formula	symmetry	system	functional	remark	isotropic ²⁹Si hyperfine coupling a [MHz]	axial ²⁹Si hyperfine coupling b (A∥ = a + 2b) [MHz]
4H-SiC	-	gold on the silicon site, 4H polytype, charge -2, spin 1/2, on the hexagonal site of Si, about Cs symmetry, nucleus: Si with 4 C at 1.80 to 1.91 Å, 3.07 Å from the atom with the most spin, mean of 2 alike	r2SCAN on HSE06 geometries	the isotropic part lacks core polarization	-13.7	-0.67
diamond cubic Si	Fd-3m	Bi on Si's site next to interstitial N, charge +1, spin 1/2, about Cs symmetry, nucleus: Si with 4 Si at 2.36 Å, 9.56 Å from the atom with the most spin	PBEsol on HSE06 geometries	sensitive to the k-mesh; the isotropic part lacks core polarization	-14.4	-1.99
zircon-type HfSiO$_4$	-	vanadium on the hafnium site, charge -2, spin 3/2, about C2v symmetry, nucleus: Si with 4 O at 1.60 to 1.64 Å, 3.49 Å from the atom with the most spin, mean of 2 alike	PBEsol on HSE06 geometries	the isotropic part lacks core polarization	-2.25	-0.33
zinc-blende Si$_{0.5}$Ge$_{0.5}$	-	iron on the silicon site, an ordered alloy, charge 0, spin 2, about C3v symmetry, nucleus: Si with 4 Ge at 2.39 to 2.40 Å, 7.86 Å from the atom with the most spin, mean of 6 alike	r2SCAN on HSE06 geometries	a mean over unlike nuclei or directions; the isotropic part lacks core polarization	-1.71	-0.35